YCuSi [No. 129], gallium atom occupying a silicon lattice site (Ga(Si)), 1-in-8 replacement by HSE06 -> N(E) within ~0.4 eV of E_F 0.268 states/eV per atom
Ca₃Ir₂B [No. 15], (110) facet, film 12.2 angstroms in thickness by r2SCAN -> surface energy σ 0.98 J/m²
Ca₂AuGa [No. 38] by r2SCAN+SOC -> ΔE_f -0.67 eV/atom
WAlC₂ [No. 156], silicon atom occupying a carbon lattice site (Si(C)) (next to 1 Al and 3 W), 1-in-18 replacement by r2SCAN -> unit-cell parameter a 3.340 Å, unit-cell parameter c 5.404 Å, doped-site bond distance d_avg, averaged over the 4 nearest neighbours 2.437 Å, change in cell volume per atom 3.480 %
MgSc₂N [No. 194], (112̄0) facet, film 4.8 angstroms in thickness by HSEsol -> N(E) within ~0.2 eV of E_F 0.737 states/eV per atom
α-cristobalite GeO₂, palladium atom occupying a germanium lattice site (Pd(Ge)), 1-in-8 replacement by MACE-MPA-0 (machine-learned potential) -> substitutional energy 6.61 eV
Ag₈Ge [No. 12] by HSE06 (remark: doubtful) -> N(E) within ~0.4 eV of E_F 0.218 states/eV per atom
VCr₈ [No. 139] by PBEsol -> N(E) within ~0.2 eV of E_F 0.587 states/eV per atom, shear modulus (VRH average) 127.8 GPa, Young's modulus (Voigt–Reuss–Hill average) 331.8 GPa, elastic constant C11 520.9 GPa, elastic constant C12 151.9 GPa, elastic constant C13 147.8 GPa
PdBiAs [P213], (001) surface, 9.5 Å film by PBEsol -> N(E) within ~0.2 eV of E_F 0.453 states/eV per atom
TiW₇ [No. 123] by r2SCAN -> unit-cell parameter a 4.474 Å, unit-cell parameter c 6.327 Å
rhombohedral Mn₅Al₈, palladium atom occupying a manganese lattice site (Pd(Mn)) (next to 6 Al and 6 Mn), 1-in-10 replacement by r2SCAN -> substitutional energy -1.09 eV
Mg₃Y₃CuGe₂ [No. 189] by SCAN+rVV10 -> N(E) within ~0.4 eV of E_F 0.347 states/eV per atom